## SnAg₃Ba (I4mm, #107)
r2SCAN meta-GGA results
per-atom electron population of the occupied Sn(5p) states: 3.6
Sn 5p-band center vs. E_F (occupied states): -2.15 eV

## Ti₃MgSe₆ (P2₁/m, #11)
r²SCAN+rVV10 results
per-atom electron population of the occupied Ti(3d) states: 2.7
Ti 3d-band center vs. E_F (occupied states): -2.76 eV
per-atom electron population of the occupied Se(4p) states: 4.7
Se 4p-band center vs. E_F (occupied states): -3.55 eV

## Zn₄AgPt₅ (P4/mmm, #123)
r2SCAN meta-GGA results
per-atom electron population of the occupied Pt(5d) states: 9.3
Pt 5d-band center vs. E_F (occupied states): -3.13 eV
per-atom electron population of the occupied Ag(4d) states: 9.8
Ag 4d-band center vs. E_F (occupied states): -4.28 eV
per-atom electron population of the occupied Zn(3d) states: 10
Zn 3d-band center vs. E_F (occupied states): -7.31 eV

## Ag5PSe4Cl2 (Amm2)
r2SCAN meta-GGA results
per-atom electron population of the occupied Ag(4d) states: 9.9
occupied Ag 4d band centre relative to the VBM: -3.00 eV
per-atom electron population of the occupied P(3p) states: 3.0
per-atom electron population of the occupied Se(4p) states: 4.6
occupied Se 4p band centre relative to the VBM: -2.90 eV
per-atom electron population of the occupied Cl(3p) states: 5.6